First-principles data

When ZrCo6P4 (P-6m2) is calculated with SevenNet-0 (machine-learned potential), the G_Hill is 61.47 GPa, the VRH Young's modulus is 166.8 GPa, the single-crystal elastic constant C11 is 273.2 GPa, the single-crystal elastic constant C12 is 151.1 GPa, the single-crystal elastic constant C13 is 161.0 GPa and the single-crystal elastic constant C33 is 257.4 GPa.
We ran PET-OMat-S (machine-learned potential) on BaAuCu2 (R-3m) and found that its G_Hill is 13.36 GPa, its VRH Young's modulus is 36.79 GPa, its single-crystal elastic constant C11 is 102.4 GPa, its single-crystal elastic constant C12 is 72.92 GPa, its single-crystal elastic constant C13 is 19.30 GPa and its single-crystal elastic constant C33 is 61.04 GPa.
When Sn2N2BrI (Pmm2) is calculated with rev-vdW-DF2, the G_Hill is 24.50 GPa, the VRH Young's modulus is 60.26 GPa and the Poisson's ratio (Voigt–Reuss–Hill average) is 0.230.
We ran PET-OMat-S (machine-learned potential) on orthorhombic Co3Ga (Cmcm) and found that its G_Hill is 64.94 GPa, its VRH Young's modulus is 173.4 GPa, its Poisson's ratio (Voigt–Reuss–Hill average) is 0.335, its polycrystalline longitudinal sound velocity is 5.423 km s⁻¹, its S-wave velocity of the polycrystalline material is 2.701 km s⁻¹ and its elastic Debye temperature θD is 399.8 K.